First-principles data

AgAl2F7 (Imma) / r²SCAN / density: 4.01 g/cm³ / energy above competing phases: 27 meV/atom / cohesive energy: 4.93 eV/atom
Y6Ni3Rh3Bi4Sb2 (Pmm2), (001) surface, no spin / r²SCAN / surface energy: 1.02 J/m²